Calculated properties

With DFT-HSE06, we obtain for the (010) surface of Na2Ni(SO4)2·4H2O (P21/c) (ending in O over O, S (out of SO), OH, O (out of SO), H, OH and Na, from the bulk band edges) an EA of 4.0 eV. Calculations on C12H8Ca2O6 (011) (No. 14) (top layer HO, then H, CH, C (out of CH), C (out of CHO) and H2O, from the bulk band edges) with r2SCAN+rVV10 yield an EA of 3.3 eV. With DFT-r2SCAN, we obtain for Na2S2O7 (001) (No. 2) (top layer O, then 2 O, from the bulk band edges) an EA of 1.8 eV. With DFT-HSE06, we obtain for CaAl2Ge2O8 (0001) (No. 147) (top layer half a layer of Ca, then 3 O, from the bulk band edges) an EA of 0.9 eV.